Calculations on GdY2N3 (P-3m1) with PBEsol yield a computed energy band gap of 0.00 eV.
With HSE06, we obtain for SiGe (P-6m2) a computed energy band gap of 0.93 eV. In experiments on Si0.5Ge0.5 (alloy, amorphous), the optical gap is 1.45 eV (film, hydrogenated a-Si,Ge:H, about 50 at.% Ge, glow discharge, Tauc plot).
With TPSS, we obtain for LaScY2O6 (P3m1) a computed energy band gap of 3.64 eV.
With vdW-DF-cx, we obtain for SiWO5 (I4mm) a computed energy band gap of 1.55 eV.
Calculations on cubic Fe₃N₄ (Fd3̄m) (lattice fixed to that of Fe₃O₄) with PBEsol yield a computed energy band gap of 0.00 eV.
With PBEsol, we obtain for trigonal Zn₂SSe (P3m1) a computed energy band gap of 1.43 eV.
With r2SCAN, we obtain for a nanosheet of TiSTe (uniaxial strain εxx = +2%, x ∥ shortest lattice vector) a computed energy band gap of 0.00 eV.
Calculations on 4H-SiC ((0001) plane strained biaxially by -1.6%) with GW (G₀W₀@PBE) yield a computed energy band gap of 2.94 eV. Experiment gives unstrained SiC (4H, P63mc) a band gap of 3.26 eV (300 K).